Computed values

We ran DFT-PBEsol on TiMn7In (Imm2) (remark: doubtful: the cell and its end members may not have kept one structure) and found that its mixing energy relative to Ti8In and Mn8In in the I4/mmm structure is -41.27 meV/atom. When InMn3Ti5 (Imm2) is calculated with vdW-DF-cx (remark: doubtful: it includes the strain energy of another functional's geometry), the mixing energy relative to Ti8In and Mn8In in the I4/mmm structure is -182.5 meV/atom.